Calculated properties

* reaction Al(CH3CH(CH2)CH3)2(dmap)* → Al(CH3CH(CH2)CH3)(dmap)* + CH3CH(CH2)CH3* on Al-terminated θ-CuAl2(001), dmap: 1-dimethylamino-2-propoxide: optB88-vdW//rev-vdW-DF2 (remark: this method puts whole depositions too far uphill) reaction energy (each species adsorbed separately) -0.30 eV
* wurtzite GaN with 33.3% Y on the cation sublattice, (0001) film at +1% biaxial strain, one quasi-random Ga32Y16N48 cell: DFT (PBEsol) (remark: not checked against measurements) electromechanical coupling kt² 13.4 %
* reaction Rh(PF3)* → Rh* + PF3* on Si-terminated MnP-type RhSi(011) (axes b < a < c): harmonic transition-state theory on rev-vdW-DF2 (remark: this method missed its lab check on barriers) log10 of the forward rate constant in s⁻¹ (200 °C) -3.2, log10 of the forward rate constant in s⁻¹ (300 °C) -0.5, log10 of the forward rate constant in s⁻¹ (400 °C) 1.4, log10 of the backward rate constant in s⁻¹ (300 °C, per site at unit coverages) 5.6
* t-phase HfO₂ (P42/nmc) with 18.8% Yb (cation-site basis) and 4.69% compensating O vacancies (O-site basis), stress-free, one quasi-random Hf26Yb6O61 cell: DFT (r2SCAN) (remark: not checked against measurements; the tetragonal cell is distorted, and is tetragonal only on average; nearer to cubic than to tetragonal) mean optical permittivity 4.57
* isolated C⁰–Hg⁰ atom pair, lowest electronic state found, relative to the separate atoms: scalar-relativistic MP2 (remark: not checked against measurements) interaction energy (0.2 Å apart) 7569.5 eV, interaction energy (0.25 Å apart) 4688.0 eV, interaction energy (0.3 Å apart) 3076.5 eV, interaction energy (0.35 Å apart) 2079.5 eV, interaction energy (0.4 Å apart) 1451.8 eV, interaction energy (0.45 Å apart) 1046.8 eV
* a-In–Ga–Zn–O with cation ratio In:Ga:Zn = 3:1:1, H atom (of a hydroxyl; nearest O at 0.972 and 2.21 Å; its O has Ga at 1.94 Å (which has 4 O), Zn at 2.06 Å (4 O)) at interstitial H (charge +1; as a hydroxyl; nearest metals Ga at 2.4 Å, Zn at 2.7 Å, Zn at 2.8 Å, Zn at 2.9 Å and Ga at 3.0 Å): HSE06 on r²SCAN geometries (remark: such values missed their lab check, which had only other elements; a learned potential made the glass) quadrupole coupling C_Q of ²H 0.282 MHz, field-gradient asymmetry η 0.04
* single Au adatom on 1 ML pseudomorphic Au/Ru(0001): RPBE (remark: not checked against measurements; the added element's arrangement is assumed) hopping diffusion barrier in the easiest direction 0.068 eV
* isolated In⁰–Pt⁰ atom pair, lowest electronic state found, relative to the separate atoms: scalar-relativistic CCSD(T) (remark: not checked against measurements; lacks spin-orbit coupling, which matters here) interaction energy (1.1 Å apart) 197.1 eV, interaction energy (1.2 Å apart) 127.6 eV, interaction energy (1.3 Å apart) 82.68 eV, interaction energy (1.4 Å apart) 52.63 eV, interaction energy (1.5 Å apart) 32.64 eV, interaction energy (1.6 Å apart) 19.54 eV
* a free-standing (110) film of 7 cation layers cut from cubic (Fm-3m) ZrO2, bare, held to its symmetry: r²SCAN+rVV10 (remark: not checked against measurements) energy of the crystal that it was cut from relative to the bulk monoclinic (P21/c) phase 138.1 meV per cation
* bare Mo(110), surface Mo atom (bonded to 10 Mo, and to Si of the adsorbate; level with the adsorbate-free surface's top heavy atom; one of 2 alike) beside reacted SiH2 (split into SiH (on Mo) and H (on Mo)), coverage 0.89 per nm²: r²SCAN on r²SCAN+rVV10 geometries (remark: other products may be lower) Bader charge of Mo (ground state) -0.02 e, Bader charge of Mo (with the core hole, counting its charge) -0.51 e, range of the initial-state Mo 3d5/2 shifts over the like atoms (highest less lowest) 0.22 eV
* gas-phase dissociative ionization e⁻ + Si(OH)(OtBu)2 → Si(OH)(OtBu)⁺ + OtBu + 2 e⁻: B2GP-PLYP-D3(BJ)//ωB97X-D3(BJ) (remark: not checked against measurements) thermochemical threshold energy at 0 K 11.31 eV
* near-interface Si dangling-bond defect backed by one N and two C at nitrided SiO2 on 4H-SiC(11-20), 0.6 Å into the 4H-SiC from interface 1, total charge 0, reaction: Si• + H2O → Si-OH + H: RPBE (remark: one path at one site in one model; an end point may not be fully relaxed; more than one step, with one saddle converged; not checked against measurements) forward barrier 0.89 eV
* zinc-blende gallium monophosphide, point defect Vac_P, charge 0, spin 1/2, about Cs symmetry, nucleus: P with 4 Ga at 2.35 to 2.38 Å, 4.57 Å from the atom with the most spin, mean of 2 alike: PBEsol on HSE06 geometries (remark: this charge is never the stable one) net spin on the atom (in its Voronoi cell) 0.041 electrons
* NiAl (nickel monoaluminide) (Pm3̄m), step along [011] on the Al-terminated (100) surface, unreconstructed, one layer high, from the vicinal (3 -1 1) surface with terraces 6.1 Å wide, lowest-energy edge termination in PBEsol at midway chemical potentials, whose least coordinated atom is Al with 7 neighbours, with 1 fewer Al atom per period than the crystal and its terraces would have: DFT (PBEsol) (remark: the same calculation in r2SCAN+rVV10 missed its lab check) step formation energy per period (chemical potentials midway between the pure elements' limits) 436 meV, step formation energy per length (chemical potentials midway between the pure elements' limits) 107.8 meV/Å, step formation energy per period (Ni-rich, at pure Ni's chemical potential) -243 meV, step formation energy per period (Al-rich, at pure Al's chemical potential) 1116 meV
* monoclinic (P21/c) Hf0.5Zr0.5O2 with La on 6.25% of the cation sites, compensating vacancies on 1.56% of the O sites and uncompensated vacancies on 3.12% of the O sites, stress-free, one quasi-random Hf15Zr15La2O61 cell: r²SCAN+rVV10 density 7.868 g/cm³, effective polar phonon frequency 337 cm-1
* a-In–Ga–Zn–O with cation ratio In:Ga:Zn = 2:3:1, Ga atom (with a share of the trapped electrons; neighbours O at 1.90, 1.93 and 1.98 Å; nearest metal Ga at 2.40 Å; 2.52 Å from the defect) at interstitial H (charge -1; as a hydroxyl; nearest metals Zn at 2.5 Å, Ga at 2.5 Å, Ga at 2.6 Å, Ga at 2.8 Å and Ga at 3.2 Å): LAK on r²SCAN geometries (remark: such values missed their lab check; a learned potential made the glass; metals trap two of the electrons, and in HSE06 such forms are almost never as stable as charge +1) quadrupole coupling C_Q of ⁷¹Ga 39.2 MHz, field-gradient asymmetry η 0.48
* gas-phase dissociation ZnMe(NSi2H6)⁺ → Zn(NSi2H6) + CH3⁺: ωB97M-V//ωB97X-D3(BJ) (remark: not checked against measurements) dissociation energy at 0 K 4.30 eV
* hydroxylated low-quartz SiO₂(0001) with 9.7 geminal Si-OH per nm², etch step (*O)2SiF(OH) + HF(g) + H2O(g) → (*O)SiF2(OH) + *OH + H2O(g) (HF breaking the Si-O back bond, with H2O as the proton's relay), 1.44 nm² cell: ωB97M-V//r²SCAN+rVV10 (remark: r2SCAN+rVV10 missed its lab check on barriers; a higher saddle may lie on the way; the saddle covers only a later part of the step; the saddle covers only part of the step) reverse barrier (from the adsorbed products) 0.67 eV
* rupture of the silicon–oxygen bond of the low-k organosilicate model compound Si(CH₃)(OH)₂-OSiH₃ by the NH₂O⁻ anion in an aqueous medium, 3 further explicit waters, etchant at 1 mol/L, associative path: ωB97M-V/C-PCM//B3LYP-D4 (remark: this method missed its lab check; the change with temperature is unreliable) log10 of the Eyring rate per bond in s⁻¹ (80 °C, 1 mol/L of etchant) 4.1
* ordered Hf₀.₅Zr₀.₅O₂ (Pc), (Hᵢ + F_O) complex, polar orthorhombic phase, Hf and Zr in alternate (001) planes, charge 0, at a 3-fold site of O, C1 symmetry, atom: the defect's F, with 1 H, 2 Hf, 2 Zr and 5 O as neighbours: DFT (r2SCAN) single-atom (Einstein) wavenumber (stiffest axis, with all other atoms held) 465 cm-1, single-atom (Einstein) wavenumber (middle axis, with all other atoms held) 315 cm-1, single-atom (Einstein) wavenumber (softest axis, with all other atoms held) 287 cm-1
* bare p(2x2) Si(100) slab with buckled Si–Si dimers, band of the antisymmetric C-H stretch of CH3 bonded to N (the lower in wavenumber of 2 such; 2 modes per cell) at the reacting site after the step SiMe3(NMe2) → SiMe3* + NMe2*, 1.2 nm² cell: r²SCAN+rVV10 (remark: the product may have lower forms) harmonic wavenumber (intensity-weighted mean) 2999 cm-1, anharmonic wavenumber (Morse estimate) 2870 cm-1, harmonic wavenumber with D in place of H 2221 cm-1
* the gas-phase dissociative electron attachment e⁻ + Ta(NtBu)(NEtMe)3 → Ta(NtBu)(NEtMe)2 + NEtMe⁻: ωB97M-V//ωB97X-D3(BJ) (remark: not checked against measurements) thermochemical threshold energy at 0 K 3.43 eV
* TS1 for Si–O bond cleavage in Si(OSiH₃)₂(OH)-OSiH₃ (SiO₂ cluster model) by aqueous H₂PO₄⁻, 3 further explicit waters, etchant at 1 mol/L, associative path; at this point: Si-O forms: ωB97M-V/SMD//B3LYP-D4 Si-O Wiberg bond order (bond to the leaving group) 0.69, intrinsic atomic orbital charge on the central Si 1.87 e, intrinsic atomic orbital charge on the leaving O -1.01 e, Si-O Wiberg bond order (forming bond) 0.26
* wurtzite AlN with 41.7% Er on the cation sublattice, stress-free, one quasi-random Al28Er20N48 cell: DFT (LDA) static permittivity perpendicular to c (at fixed strain) 10.56, static permittivity along c (at fixed strain) 13.72